At the r²SCAN level, the recoil ejection of F from the surface of hydrogen-terminated silicon (111) surface (one H per topmost atom) after uptake of 2.6 HF per square nanometer (F recoil perpendicular to and away from the surface, outermost site, 1 F–Si surface bond, cell area 1.15 nm², 0 K) shows a bond length d_F–Si to the substrate before the impulse of 1.59 Å and a pre-kick Bader charge of the kicked F of -0.84 e.